DFT-r2SCAN gives Mg3In3Sn2 in #47 a R at λ = 450 nm of 82 %, a R at λ = 550 nm of 80 %, a R at λ = 633 nm of 80 % and a R at λ = 650 nm of 80 %.
DFT-r2SCAN predicts that Sc2Co3Sn in #194 has a R at λ = 450 nm of 53 %, a R at λ = 550 nm of 53 %, a R at λ = 633 nm of 59 % and a R at λ = 650 nm of 58 %.
DFT-r2SCAN gives La2Ir4AlSi3 in P-4m2 a R at λ = 450 nm of 44 %, a R at λ = 550 nm of 45 %, a R at λ = 633 nm of 50 % and a R at λ = 650 nm of 52 %.
DFT-r2SCAN gives HfNbAl2 in P4/mmm a R at λ = 450 nm of 46 %, a R at λ = 550 nm of 46 %, a R at λ = 633 nm of 56 % and a R at λ = 650 nm of 58 %.
DFT-r2SCAN gives BiZrS2 in #166 a R at λ = 450 nm of 42 %, a R at λ = 550 nm of 33 %, a R at λ = 633 nm of 36 % and a R at λ = 650 nm of 41 %.
DFT-r2SCAN predicts that Sr2PdAuP2 in #187 has a R at λ = 450 nm of 39 %, a R at λ = 550 nm of 40 %, a R at λ = 633 nm of 28 % and a R at λ = 650 nm of 26 %.
DFT-r2SCAN gives Y5PtCu4 in #123 a R at λ = 450 nm of 31 %, a R at λ = 550 nm of 40 %, a R at λ = 633 nm of 51 % and a R at λ = 650 nm of 56 %.
DFT-r2SCAN predicts that Mg4RhIrSn2 in #187 has a R at λ = 450 nm of 40 %, a R at λ = 550 nm of 48 %, a R at λ = 633 nm of 55 % and a R at λ = 650 nm of 54 %.
DFT-r2SCAN predicts that NiGa2Al6 in #71 has a R at λ = 450 nm of 72 %, a R at λ = 550 nm of 62 %, a R at λ = 633 nm of 53 % and a R at λ = 650 nm of 51 %.
DFT-r2SCAN gives Zr8Bi in #139 a R at λ = 450 nm of 53 %, a R at λ = 550 nm of 58 %, a R at λ = 633 nm of 59 % and a R at λ = 650 nm of 59 %.
r2SCAN+rVV10 gives SrSn3Sb4 in #62 a R at λ = 450 nm of 56 %, a R at λ = 550 nm of 53 %, a R at λ = 633 nm of 51 % and a R at λ = 650 nm of 51 %.
DFT-r2SCAN predicts that Y2MnAgC in #123 has a R at λ = 450 nm of 40 %, a R at λ = 550 nm of 45 %, a R at λ = 633 nm of 37 % and a R at λ = 650 nm of 39 %.
DFT-r2SCAN gives ThMn2Ge2 in #139 a R at λ = 450 nm of 46 %, a R at λ = 550 nm of 51 %, a R at λ = 633 nm of 51 % and a R at λ = 650 nm of 50 %.
r2SCAN+rVV10 gives Pd3AuTe8 in #12 a R at λ = 450 nm of 75 %, a R at λ = 550 nm of 80 %, a R at λ = 633 nm of 81 % and a R at λ = 650 nm of 81 %.
DFT-r2SCAN predicts that Ag6Au5Zn in #71 has a R at λ = 450 nm of 55 %, a R at λ = 550 nm of 85 %, a R at λ = 633 nm of 92 % and a R at λ = 650 nm of 93 %.
DFT-r2SCAN predicts that TaV2Rh in P42/mmc has a R at λ = 450 nm of 62 %, a R at λ = 550 nm of 69 %, a R at λ = 633 nm of 69 % and a R at λ = 650 nm of 69 %.
DFT-r2SCAN gives La2AgZn in Fm-3m a R at λ = 450 nm of 54 %, a R at λ = 550 nm of 57 %, a R at λ = 633 nm of 56 % and a R at λ = 650 nm of 56 %.
DFT-r2SCAN gives Zr2ZnAl in I4/mmm a R at λ = 450 nm of 48 %, a R at λ = 550 nm of 48 %, a R at λ = 633 nm of 52 % and a R at λ = 650 nm of 52 %.
DFT-r2SCAN predicts that BaIr2Si2 in #139 has a R at λ = 450 nm of 36 %, a R at λ = 550 nm of 40 %, a R at λ = 633 nm of 50 % and a R at λ = 650 nm of 51 %.
DFT-r2SCAN predicts that YSc2S2 in #166 has a R at λ = 450 nm of 34 %, a R at λ = 550 nm of 50 %, a R at λ = 633 nm of 58 % and a R at λ = 650 nm of 59 %.
DFT-r2SCAN predicts that CuPtSnS4 in #74 has a R at λ = 450 nm of 32 %, a R at λ = 550 nm of 37 %, a R at λ = 633 nm of 35 % and a R at λ = 650 nm of 34 %.
DFT-r2SCAN gives Ni4AgIn in F-43m a R at λ = 450 nm of 53 %, a R at λ = 550 nm of 64 %, a R at λ = 633 nm of 66 % and a R at λ = 650 nm of 66 %.
r2SCAN+rVV10 predicts that BaSr2Ni in #63 has a R at λ = 450 nm of 56 %, a R at λ = 550 nm of 56 %, a R at λ = 633 nm of 57 % and a R at λ = 650 nm of 58 %.
DFT-r2SCAN gives BaMg2AgAu4 in #166 a R at λ = 450 nm of 69 %, a R at λ = 550 nm of 71 %, a R at λ = 633 nm of 70 % and a R at λ = 650 nm of 71 %.